## Li3Mn3SiAs2 [P-62m]
r2SCAN meta-GGA results
cell volume per atom: 16 Å³/atom

## La4As3 [R-3m]
DFT (PBE) results
maximum local moment m_max: 0.27 μB
magnetization: 0.00 T
Fermi-level spin polarization magnitude: 0.0 %
FM stabilisation energy against the most favourable competing order: -4 meV per magnetic atom

## SrMn2SiP [P4/mmm]
r2SCAN meta-GGA results
magnetic moment per atom: 0.0 μB per atom

## CeYb3ThO5 [R3m]
r2SCAN+U results
calculated bandgap energy: 0.0 eV